Calculated properties

Formula  System  measured  Theory  Vacuum work function [eV]
orthorhombic PtSi  (110) face, 6.1 Å film  PtSi (Pnma): work function = 5.4 eV (300 K)  HISS  5.04